First-principles data

Within r²SCAN, Y4Nb2Al3C3 [C2/c] is found to have a formation energy of -0.5 eV/atom. Within r²SCAN, C11b Hf2Cu is found to have an elastic constant (C11) of 215 GPa, an elastic constant (C12) of 73.6 GPa, an elastic constant (C13) of 96.3 GPa, an elastic constant (C33) of 178 GPa, an elastic constant (C44) of 71.0 GPa and an elastic constant (C66) of 52.9 GPa. Within r²SCAN, ScMgTl2 [P4/mmm] is found to have a unscreened plasma energy of free electrons of 5.23 eV, a least unscreened plasma energy over polarisations of 5.17 eV, a lowest plasmon of 11.29 eV, a plasmonic quality −ε1/ε2 at 633 nm of 0.60, a sunlight absorbed by an opaque piece of 33 % and a daylight through a 10 nm film of 22 %. C12H2Cl2N8O14 [P2_1/c] was studied in r2SCAN+rVV10, where its quadrupole coupling size (Cl) equals 77.4 MHz and its highest NQR line (Cl) equals 39.0 MHz. Within r²SCAN, GaVO4 [I-4] is found to have a volume of 19 Å³/atom. NbNi6Zn5 [P2/m] was studied in r²SCAN, where its interband ε2 (0.5 eV) equals 83, its interband ε2 (0.75 eV) equals 51, its interband ε2 (1 eV) equals 40, its interband ε2 (1.25 eV) equals 36, its interband ε2 (1.5 eV) equals 30 and its interband ε2 (2 eV) equals 26. Within r²SCAN, Hf8Sn [I4/mmm] is found to have a bulk modulus of 105 GPa. Within r2SCAN+rVV10, MoTe2 [P-6m2] is found to have an electron mass (in the ab plane) of 0.68 m_e and an electron mass (along c) of 0.75 m_e. AgAu4Ga2 [C2/m] was studied in r²SCAN, where its permittivity at 633 nm (ε1) equals -14 and its permittivity at 633 nm (ε2) equals 22. TiRh4 [I4/m] was studied in r²SCAN, where its states at the Fermi level equals 0.66 per eV per atom. Cs2KRhI6 [Fm-3m] was studied in r2SCAN with spin–orbit coupling, where its r2SCAN gap with the coupling equals 1.15 eV. Within r2SCAN+rVV10, K2InGa3I6 [C2/m] is found to have a field gradient Vzz (K) of -0.38 ×10²¹ V/m², a field gradient's asymmetry (K) of 0.11, a quadrupole coupling size (K) of 0.547 MHz, a highest NQR line (K) of 0.274 MHz, a field gradient Vzz (In) of -0.72 ×10²¹ V/m² and a field gradient's asymmetry (In) of 0.16. Ba3Au4In7 [C2/m] was studied in r²SCAN, where its electrons per atom (filled shells, In 5p) equals 2.3 and its band centre from the Fermi level (filled shells, In 5p) equals -2.74 eV. Within r2SCAN+rVV10, BaYAgTe2Se [C2/m] is found to have a formation energy of -1.6 eV/atom. K3Ca2PaS6 [C2/m] was studied in r2SCAN+rVV10 shifted to the HSE06 gap, where its onset of direct absorption at 1 per μm equals 3.58 eV, its calculated onset above band gap equals 0.02 eV, its onset of direct absorption at 10 per μm equals 3.88 eV, its direct absorption at 589 nm equals 0.00 per μm and its efficiency of an ideal solar cell 0.5 μm thick by direct absorption equals 0.7 %. Within r²SCAN, NbWMo3 [C2/m] (remark: metallic, and in good metals electrons carry most of the heat) is found to have a bulk over shear modulus of 2.22, a longitudinal sound speed of 5.98 km/s, a transverse sound speed of 3.17 km/s, a mean sound speed of 3.55 km/s, a Debye temperature of 418 K and a minimum lattice thermal conductivity of 1.1 W/(m K). Within r²SCAN, Ba2Rh2Sn [C2/c] is found to have a shear modulus of 19.3 GPa, a Young's modulus of 52.1 GPa, a Poisson ratio of 0.35, a density of 7.46 g/cm³, a hydrostatic bulk modulus of 57.0 GPa and a universal anisotropy index of 0.11. Ag5AsSe4 [P1] was studied in r2SCAN+rVV10, where its shear modulus equals 10.4 GPa, its Young's modulus equals 28.3 GPa, its Poisson ratio equals 0.36, its density equals 6.95 g/cm³, its hydrostatic bulk modulus equals 30.9 GPa and its universal anisotropy index equals 1.6. TaPt [Pmma] was studied in r²SCAN, where its sizes of spin moments (with spin-orbit coupling, Ta) equals 0.21 μB. Within r²SCAN, SrCaSi [P4/nmm] is found to have an electron density of states mass of 0.75 m_e, an effective density of conduction states at 300 K of 1.6e+19 per cm³, a distance to the next conduction band of 0.00 eV, a hole mass of 0.96 m_e, a hole density of states mass of 2.0 m_e and an effective density of valence states at 300 K of 7.3e+19 per cm³. Within r²SCAN, Y2Pd6Sn [P-3m1] is found to have a reflectance (450 nm) of 51 %, a reflectance (550 nm) of 57 %, a reflectance (633 nm) of 55 % and a reflectance (650 nm) of 56 %. FeSi-type RhSi was studied in r²SCAN, where its field gradient Vzz (Rh) equals 2.27 ×10²¹ V/m², its field gradient's asymmetry (Rh) equals 0.00, its field gradient Vzz (Si) equals -1.29 ×10²¹ V/m² and its field gradient's asymmetry (Si) equals 0.00. Within r2SCAN+rVV10 shifted to the HSE06 gap, Rb5AuSb2 [R-3m] is found to have a refractive index at 589 nm (across c) of 2.95 and a refractive index at 589 nm (along c) of 4.60. Within r²SCAN, Gd2US5 [Pnma] is found to have a mean electron effective mass of 1.10 m_e. SrNi4O8 [R-3m] was studied in GW (G0W0 from HSE06), where its calculated band gap equals 2.2 eV. Within r²SCAN, ScZrCo2 [P4/mmm] is found to have a reflectance (450 nm) of 51 %, a reflectance (550 nm) of 48 %, a reflectance (633 nm) of 45 % and a reflectance (650 nm) of 45 %. Within r²SCAN, PbYbF7 [P21] is found to have a mean Bader charge (Pb) of 2.57 e, a mean Bader charge (Yb) of 2.40 e and a mean Bader charge (F) of -0.71 e. Within r²SCAN, Sc2Ag2Zn15 [R-3m] is found to have an interband ε2 (3 eV) of 22 and an interband ε2 (5 eV) of 5.1. Within r²SCAN, YCuSc4S8 [R3m] is found to have a nearest neighbours (Cu–S) of 2.36 Å, a nearest neighbours (Sc–S) of 2.44 Å and a nearest neighbours (Y–S) of 2.68 Å. CaZrBi [P4/nmm] was studied in r2SCAN+rVV10, where its electrons per atom (filled shells, Zr 4d) equals 3.2, its band centre from the Fermi level (filled shells, Zr 4d) equals -1.20 eV, its electrons per atom (filled shells, Bi 6s) equals 1.7, its band centre from the Fermi level (filled shells, Bi 6s) equals -11.28 eV, its electrons per atom (filled shells, Bi 6p) equals 4.4 and its band centre from the Fermi level (filled shells, Bi 6p) equals -2.86 eV. Within r²SCAN, Li2Ge4O9 [Pca2_1] is found to have a formation energy of -1.9 eV/atom. Ra3EuTa2O9 [P-3m1] was studied in r²SCAN, where its formation energy equals -3.2 eV/atom.